Simulation summary

Crystal & Case & Method & Remark & Quadrupole coupling eQVzz/h of ¹⁷O [MHz] & Field-gradient asymmetry η \\
\hline
monoclinic hafnium oxide & complex of the Li interstitial and a Sr dopant on a Hf site (Li$_{i}$–Sr$_{Hf}$), charge 0, spin 1/2, about C1 symmetry, nucleus: O with 3 Hf at 2.03 to 2.13 Å, 2.77 Å from the atom with the most spin & hybrid DFT (HSE06) & this charge is never the stable one; the sign means little, as η is near 1 & -0.72 & 0.93 \\